r2SCAN run on BaAg2CrS4 (I-42m) finished: Cr–S nearest-neighbor distance = 2.19 Å, Ag–S nearest-neighbor distance = 2.58 Å, Ba–S nearest-neighbor distance = 3.24 Å
r²SCAN+rVV10 run on Ra6S5 (C2/m) finished: Ra–S nearest-neighbor distance = 3.28 Å
r2SCAN run on CuIr3Hf4 (Pmm2) finished: Hf–Ir nearest-neighbor distance = 2.64 Å, Ir–Cu nearest-neighbor distance = 2.76 Å
r2SCAN run on AlFe2Sc8 (C2/m) finished: Sc–Fe nearest-neighbor distance = 2.59 Å, Sc–Al nearest-neighbor distance = 2.99 Å
r2SCAN run on Zn20Ir2Ce (Fd-3m) finished: Ir–Zn nearest-neighbor distance = 2.51 Å, first-neighbor distance r(Zn–Zn) = 2.61 Å, Ce–Zn nearest-neighbor distance = 3.06 Å
r2SCAN run on Zn2TcZr3 (P4/mmm) finished: Zr–Tc nearest-neighbor distance = 2.83 Å, Zr–Zn nearest-neighbor distance = 2.88 Å
r2SCAN run on Y3Pt7Cu2 (R-3m) finished: Pt–Cu nearest-neighbor distance = 2.57 Å, first-neighbor distance r(Pt–Pt) = 2.67 Å, Y–Pt nearest-neighbor distance = 3.07 Å, Y–Cu nearest-neighbor distance = 3.11 Å
r2SCAN run on ScAuSrSe3 (P21/m) finished: Au–Se nearest-neighbor distance = 2.63 Å, Sc–Se nearest-neighbor distance = 2.73 Å, Sr–Se nearest-neighbor distance = 3.09 Å
r²SCAN+rVV10 run on NdCe2Tl3S6 (C2/m) finished: Nd–S nearest-neighbor distance = 2.85 Å, Ce–S nearest-neighbor distance = 2.86 Å, Tl–S nearest-neighbor distance = 3.24 Å
r2SCAN run on In9Co2 (P21/c) finished: Co–In nearest-neighbor distance = 2.60 Å
r2SCAN run on In2NbTi3 (P-3m1) finished: Ti–In nearest-neighbor distance = 2.79 Å, Ti–Nb nearest-neighbor distance = 2.88 Å
r2SCAN run on Mo2W5V (I4/mmm) finished: V–W nearest-neighbor distance = 2.72 Å, W–Mo nearest-neighbor distance = 2.72 Å, first-neighbor distance r(W–W) = 2.72 Å
r²SCAN+rVV10 run on USc2Tl2Se6 (C2/m) finished: Sc–Se nearest-neighbor distance = 2.72 Å, U–Se nearest-neighbor distance = 2.83 Å, Tl–Se nearest-neighbor distance = 3.24 Å
r2SCAN run on Cm2H4Te (R-3m) finished: nearest-neighbour distance d(Cm–H) = 2.28 Å, nearest-neighbour distance d(Cm–Te) = 3.18 Å
r2SCAN run on MgCe (P4/mmm) finished: Ce–Mg nearest-neighbor distance = 3.39 Å
r2SCAN run on Ca2Cu2In (Immm) finished: first-neighbor distance r(Cu–Cu) = 2.47 Å, Cu–In nearest-neighbor distance = 2.72 Å, Ca–Cu nearest-neighbor distance = 3.08 Å